Simulation summary

Y2SbAs (P4/mmm) by HSE06 hybrid DFT (remark: doubtful: it includes the strain energy of another functional's geometry) -> excess enthalpy over a mechanical mixture of Fm-3m YSb and Fm-3m YAs 59.86 meV atom⁻¹